[r²SCAN] TaVO₅ (Pnma, #62): formation energy = -2.86 eV per atom
[HSE06] MoP (P3m1, #156), Sb incorporated on the Mo sublattice, sublattice concentration 1/18: density of states within about 0.4 eV of the Fermi level = 0.317 states/eV per atom
[rVV10] InGa3Se4 (P2/m), sheet, 1 layer (remark: doubtful): ionization energy = 5.99 eV
[LDA] CuGe₂As₃ (Cc, #9), Si incorporated on the Ge sublattice (site 1 of 2), sublattice concentration 1/12 (remark: doubtful: it includes the strain energy of another functional's geometry): substitution energy = -0.05 eV